Calculated properties

We ran hybrid DFT (HSE06) on a P dopant on an As site (next to 6 Hf) in MnHfAs$_2$ (#164) (25% P doping) and found that its electronic density of states near the Fermi level (within about 0.4 eV) is 0.225 states/eV per atom, its degree of spin polarisation around E$_F$ is 24.47 %, its total spin magnetic moment of the cell is 8.435 μB and its largest local magnetic moment (spin contribution) is 4.359 μB.
When TiCo$_3$Al$_2$ (#65) is calculated with DFT (r2SCAN), the electronic density of states near the Fermi level (within about 0.4 eV) is 0.382 states/eV per atom, the degree of spin polarisation around E$_F$ is 50.91 % and the largest local magnetic moment (spin contribution) is 0.708 μB.